Calculated properties

formula	method	remark	rate per path of hopping along the step's foot (25 °C) [s⁻¹]	rate per path of hopping along the step's foot (100 °C) [s⁻¹]	rate per path of hopping along the step's foot (250 °C) [s⁻¹]	rate per path of hopping along the step's foot (400 °C) [s⁻¹]
a single Au adatom at an A step (with a square microfacet) of Pt(111)	transition-state theory on PBEsol	the same calculation in r2SCAN+rVV10 missed its lab check on barriers	920	74000	1.1e+07	1.8e+08
Sn/Ag(100), single adatom at a close-packed step	transition-state theory on r2SCAN+rVV10	this method missed its lab check on barriers	7.7e+06	9.6e+07	1.7e+09	8.4e+09